Calculated properties

With DFT-PBE, we obtain for WNiAl3 in I4mm a ρ of 7.544 g/cm³, an average nearest-neighbor distance of 2.602 Å, an a-axis lattice constant of 3.140 Å, a unit-cell edge length c of 14.44 Å and a mean distance between the nickel site and the 14 closest atoms of 2.794 Å.